First-principles data

Formula; Space group; System; Theory; Electronic density of states near the Fermi level (within about 0.2 eV) [states/eV per atom]; Energy relative to the unstrained structure [meV atom⁻¹]; Mean in-plane stress σ∥ (positive = tensile) [GPa]
IrTaBa2O6; P4/mmm; (001) in-plane biaxial strain of +4.5%; DFT-LDA; 0.437; 65.41; 15.61